borosilicate glass with a 4:15 molar ratio of boron to silicon (model composition Si30B8O72), reaction B-O + NH3 → B-NH2 + H-O of one molecule with one B-O bond, at one 1.37 Å bond picked for a low product, with the attacked B bonded to 3 O, and the leaving O to 2 B at an angle of 130° to the bond, in the product
functional: r2SCAN+rVV10
remark: the glass is a bond-switching model
distance from the attacked B to the leaving O: 4.04 Å
distance from the attacked B to the molecule's N: 1.41 Å
distance from the molecule's N to the transferred H: 3.23 Å
distance from the leaving O to the transferred H: 0.97 Å

borophosphosilicate glass with three B and two P to 14 Si (modelled as Si28B6P4O75), reaction B-O + HF → B-F + H-O of one molecule with one B-O bond, at one 1.35 Å bond picked for a low transition state, with the attacked B bonded to 3 O, and the leaving O to 1 B and 1 Si at an angle of 155° to the bond, in the product
functional: r2SCAN+rVV10
remark: the glass is a bond-switching model; other bonds change too; the molecule splits at another bond first
distance from the attacked B to the leaving O: 3.37 Å
distance from the attacked B to the molecule's F: 1.33 Å
distance from the molecule's F to the transferred H: 3.30 Å
distance from the leaving O to the transferred H: 1.00 Å